At the PET-OMat-S (machine-learned potential) level, CoCu3 (R-3m) (remark: without LO-TO splitting) shows a highest zone-center phonon of 262 cm⁻¹. At the PET-OMat-S (machine-learned potential) level, AgAlCuZn (F-43m) (remark: without LO-TO splitting) shows a highest zone-center phonon of 224 cm⁻¹. At the rVV10 level, CuTeTl (P4/nmm) shows a formation energy of -0.08 eV per atom. At the OFR2 level, Hf2Al (I4/mcm) (on the lattice of Hf2Si) shows a density of states within about 0.2 eV of the Fermi level of 0.943 states/eV per atom. At the MS-B86bl level, BCl2KMg2O3 (R32) shows an electron effective mass of 0.54 electron masses. According to DFT-HSE06, GaAl2As3 (C222) (remark: doubtful: it includes the strain energy of another functional's geometry) has a formation energy of -0.58 eV per atom. According to PET-OMat-S (machine-learned potential), LuRuSn (P4/nmm) has a lowest optical phonon at the zone centre (negative if imaginary) of 73.48 cm⁻¹. At the HISS level, AlMnMo (I4mm) shows a lowest optical phonon at the zone centre (negative if imaginary) of 258.5 cm⁻¹. According to rVV10, MoSe6SnW (Cm) has a density of states within about 0.2 eV of the Fermi level of 0.357 states/eV per atom, a shear modulus (Hill average) of 14.61 GPa, a Young's modulus (Hill average) of 38.42 GPa and a Poisson's ratio (Hill average) of 0.315. At the HSE06+BSE level, CsBi2F7 (Cmmm) shows a binding energy of the lowest direct exciton of 0.980 eV, an energy of the lowest bright exciton of 3.901 eV and a refractive index at 589 nm with excitons of 1.892. At the rVV10 level, AgCdCsO2 (C2/m) (remark: doubtful: it includes the strain energy of another functional's geometry) shows a formation energy of -0.94 eV per atom. At the PET-OMat-S (machine-learned potential) level, HfN3VZr (P6_3mc) shows a bulk modulus of 266 GPa. At the DFT-r2SCAN level, B2Ga2P3Sb (R3m) shows a volume of 17.6 Å³ per atom. At the DFT-PBEsol level, Cs4Na2Li2TeSe3 (Fmm2) shows a volume of 32.1 Å³ per atom. According to PBEsol+SOC, CaPr2S3 (P-3m1) has a magnetic moment of 0.78 μB per atom. At the DFT (LDA) level, Ge2Si2C (R3m) (-1.2% biaxial strain in the (0001) plane) shows a density of states within about 0.2 eV of the Fermi level of 0.143 states/eV per atom, an energy relative to the unstrained cell of 3.045 meV/atom and a mean in-plane stress, positive in tension of -2.331 GPa. At the DFT-PBEsol level, CdGa2Nb (P4/mmm) (remark: without LO-TO splitting) shows a highest zone-center phonon of 216 cm⁻¹. At the SOGGA11-X level, As4Cs3H4Rb (P1) (remark: doubtful: it includes the strain energy of another functional's geometry) shows an energy of mixing from CsAsH and RbAsH in the C2/m structure of 3.793 meV/atom. At the PBEsol+SOC level, Cu3MoTi4 (P4/mmm) shows a magnetic moment of 0.23 μB per atom. According to PET-OMat-S (machine-learned potential), Al3N2P (Imm2) has a shear modulus (Hill average) of 82.72 GPa, a Young's modulus (Hill average) of 206.7 GPa, a Poisson's ratio (Hill average) of 0.249, a Vickers hardness (empirical estimate) of 12.49 GPa, a longitudinal speed of sound in a polycrystal of 9.234 km/s and a transverse speed of sound in a polycrystal of 5.337 km/s. According to DFT (LDA), Si2Se3 (R-3m) (on the lattice of Ge2Se3) has a density of states within about 0.2 eV of the Fermi level of 0.281 states/eV per atom. At the DFT-r2SCAN level, CdAl4As4S (R3m) (-0.75% biaxial strain in the (0001) plane) shows an energy relative to the unstrained cell of 1.361 meV/atom and a mean in-plane stress, positive in tension of -1.206 GPa. At the optB86b-vdW level, B6Nb2Y (P6/mmm) shows a density of states within about 0.2 eV of the Fermi level of 0.239 states/eV per atom. According to DFT-PBEsol, Ga2InMn2 (Cmmm) (remark: not the ground state) has a formation energy of 0.13 eV per atom. According to DFT-PBEsol, As4Bi4Cd3Hg (P3m1) has a computed band gap of 0.00 eV. According to DFT-PBEsol, GaNbO4 (I-4) has a static dielectric constant of 4.3. According to optB88-vdW, B4HfZr (Pmmm) has a density of states within about 0.2 eV of the Fermi level of 0.095 states/eV per atom. At the DFT-r2SCAN level, BaGeLi2S2Se2 (Fmm2) shows an electron effective mass of 0.43 electron masses. According to HSE12s, La2NiPd (P4/mmm) has a density of states within about 0.2 eV of the Fermi level of 0.714 states/eV per atom. At the DFT-PBEsol level, Zr2Nb2Cu (I4/mmm) shows a bulk modulus of 135 GPa. According to DFT-PBEsol, Li2PRbS3Se (Cm) has a formation energy of -0.94 eV per atom. According to DFT-PBEsol, Hg5Se3Te2 (R3m) (remark: without LO-TO splitting) has a highest zone-center phonon of 169 cm⁻¹.